Calculated properties

At the r²SCAN level, Ti on Hf's site in HfO2 (space group Pca21) (net spin 2 μB at charge +2 and 1 μB at charge +1) (remark: the same atoms are lower as another defect; one charge would lose its carrier to a band; from an extrapolated curve; such barriers missed their lab check, and real ones can be far lower) shows a classical capture barrier from the configuration-coordinate curves (hole capture at charge +1) of 0.34 eV and a Marcus capture barrier (hole capture at charge +1) of 0.35 eV.